Q: What does HISS+SOC give for CsLi2Sb [Pmmn, #59]?
A: The calculated energy band gap is 1.54 eV.

Task: estimate the MACE-MPA-0 (machine-learned potential) result for Mg6AuZn (100) [I4/mmm, #139] (4.6 Å thick film).
Answer: γ_surf 0.70 J m⁻²